Simulation summary

According to r2SCAN0, cubic indium phosphide in No. 216 (+2.4% uniaxial strain parallel to [110]) has a calculated min. direct gap of 2.106 eV. As measured, InP (F-43m) has a band gap of 1.3 eV (p-type). At the HISS level, CdTl4P4S in R3m (at 1.5 GPa) shows a calculated min. direct gap of 0.335 eV. At the GGA-PBEsol level, PtNi5 in No. 187 (biaxial ε∥ = +1.5%, (0001) plane) shows a lowest q = 0 optical phonon frequency ν_opt (minus sign if imaginary) of 56.70 cm⁻¹. According to G0W0+BSE, magnesium oxide (MgO) in No. 156 has a binding energy of the lowest Q = 0 exciton of 0.707 eV, an energy of the first bright exciton of 6.008 eV and a refractive index at 589 nm including excitonic effects of 1.654. Experimentally, MgO (Fm-3m) has a refractive index of 1.736 (mean index). Experimentally, MgO (rocksalt, Fm-3m) has an exciton binding energy of 140 meV.